Simulation summary

Compound & System & Method & Isotropic component of the boron-11 hyperfine interaction [MHz] & Axial part b of the boron-11 hyperfine tensor (where A∥ = a + 2b) [MHz] & Atomic spin population (Voronoi partitioning) [electrons] \\
\hline
zinc-blende BN & C-on-N substitution complexed with a vacancy on the B sublattice (CN–VB), charge 0, spin 1, about C3v symmetry, nucleus: B with 4 N at 1.53 to 1.58 Å, 1.53 Å from the atom with the most spin, mean of 3 alike & DD-PBE0 on HSE06 geometries & -8.01 & 1.18 & -0.006 \\